crystal  case  functional  remark  stable charge across the gap of Si0.75Ge0.25 [e]
unbroken Si–Si bond near the interface of SiO$_2$ with relaxed Si$_{0.75}$Ge$_{0.25}$(001)  0.5 Å into the Si0.75Ge0.25 from interface 1, at a site bonded to 1 Ge + 1 O + 2 Si  HSE06  one site in one model; shallow levels aren't counted  0.00